Formula	Case	Method	Remark	Result
amorphous HfO2 with 6.7 F per nm²	reaction F* + HfCl4 → Cl* + HfFCl3, 1.19 nm² cell, gas at 10 Pa	transition-state theory on r2SCAN+rVV10	not checked against measurements; one patch of a glass that a learned potential made; the slab has a lower form	Arrhenius activation energy of desorption of the gaseous product (250 °C) 1.73 eV; log10 of the prefactor of desorption of the gaseous product in s⁻¹ (250 °C) 18.2; log10 of the rate constant of desorption of the gaseous product in s⁻¹ (250 °C) 1.6
methylated a-SiO$_2$ (SiOCH model) with 2.8 Si-CH$_3$ and 1.4 OH per nm²	reaction C10H23Si* + H2 → C10H24Si + H* at a full inhibitor layer of (dimethylamino)dimethyl(octyl)silane (bound by SiMe2(nOct)(NMe2) + H* → SiC10H23* + C2H7N; 0.7 per nm²), 1.45 nm² supercell, gas pressure 10 Pa	transition-state theory on optB88-vdW//r2SCAN+rVV10	r2SCAN+rVV10 missed its lab check on layers' densities and losses; one patch of a glass that a learned potential made; the slab may have a lower form	Arrhenius activation energy of desorption of the gaseous product (250 °C) 1.09 eV; log10 of the rate constant of desorption of the gaseous product in s⁻¹ (250 °C) 8.0